First-principles data

TiSi2O6 (C2/c), native oxygen interstitial (O_i) / r²SCAN with HSE06 band edges (remark: further charges may be stable) / ε(2+/0) − Ev: 1.61 eV / Ec − ε(2+/0): 3.60 eV / ε(0/2-) − Ev: 3.22 eV / Ec − ε(0/2-): 1.99 eV
Ga2SbSe4 (P4/nnc), substitutional bromine on the selenium site (BrSe) / DFT-HSE06 / ε(+/3-) − Ev: 1.78 eV / Ec − ε(+/3-): 0.70 eV